Computed values

At the BLYP level, ZnPdPtSc (space group I$\bar{4}$m2) shows a density of states within about 0.2 eV of the Fermi level of 0.505 states/eV per atom and a mean Fermi velocity of 4.808 10⁵ m/s.